r²SCAN with HSE06 band edges run on Al7GaN8 (Cm), Si substitutional on Ga (Si_Ga), Δμ at the growth limit of lowest defect ΔHf finished: formation energy with the Fermi level at midgap = -0.20 eV
r2SCAN run on monoclinic zirconia (P21/c), Ti–vacancy complex (Ti_Zr–v_Zr) (remark: the host may rearrange around Ti_Zr–v_Zr(-2); Ti_Zr–v_Zr can rearrange into a lower defect; the host may rearrange around v_Zr(-2); v_Zr can rearrange into a lower defect) finished: binding energy of the complex for Ti_Zr (q = 0) + v_Zr (q = -2) ⇌ (Ti_Zr–v_Zr) (q = -2) (energy cost of separating the pair) = 0.46 eV
HSE06 run on α-aluminum fluoride (R-3c), Cl substitutional on F (Cl_F) (remark: further charges may be stable) finished: 0–0 transition energy for electron capture starting from charge state +1 = 8.22 eV, lattice relaxation energy for electron capture by the +1 charge state = 1.78 eV, average phonon energy for electron capture in charge state +1 = 62 meV, lower bound on the electron–phonon coupling strength (Huang–Rhys S) for electron capture at defect charge +1 = 28.5, classical energy barrier to non-radiative electron capture by the defect in charge state +1 = 5.82 eV, luminescence band maximum for radiative capture of an electron by the defect with charge +1 = 6.44 eV
r²SCAN+rVV10 with HSE06 band edges run on MgZnSe2 (P-4m2), Li on Zn's site (remark: further charges may be stable) finished: number of unpaired electrons (q = 0) = 1, number of unpaired electrons (q = -1) = 0.00
r²SCAN+rVV10 run on SnS2O6F2(001) surface (P21/c), O termination above O, S, F, O, F and Sn, from the bulk band edges finished: ionization potential (IP) = 9.0 eV
HSE06 run on Li3HoSb2 (P-3m1), Li vacancy, site 1a at 0 0 0 (remark: 4f levels left out) finished: E(0/−) - E_VBM = 0.00 eV, E_CBM - E(0/−) = 0.14 eV
r²SCAN+rVV10 run on Bi2Te0.333Se2.667 (R-3m), chemically disordered alloy finished: volume per atom = 30 A^3/atom
r2SCAN run on orthorhombic chromium monoboride(001) surface, CrB termination above CrB finished: mean of the two principal surface stresses (tension positive) = 2.2 N/m
r²SCAN with HSE06 band edges run on benitoite-type BaSi4O9, missing Si atom (v_Si), Wyckoff site 6k, x = 0.45, y = 0.03, z = 0.25, growth conditions minimizing the defect formation energy finished: E_form at the VBM (q = -4) = 17.92 eV
HSE06 run on MgSi0.125Ge0.875N2 (Pna21), random alloy finished: theoretical band gap = 4.3 eV
r²SCAN+rVV10 with HSE06 band edges run on GaSe2 (P1), Cl on Se's site, site 1a at 0.5 0.89 0.24, in the growth that favours it most finished: formation energy with the Fermi level at midgap = 1.14 eV
HSE06 run on Lu0.625Gd0.375TaO4 (P2/c), chemically disordered alloy finished: theoretical band gap = 5.7 eV